First-principles data

At the rev-vdW-DF2 level, SiH₂I/Mo(110) (remark: some starts fell apart, so it may be short-lived) shows a shortest bond from adsorbate Si to surface Mo of 2.50 Å, a shortest bond from adsorbate H to surface Mo of 1.85 Å, a longest Si-H bond length within the adsorbate of 1.74 Å and a Si-I bond length within the adsorbate of 2.47 Å.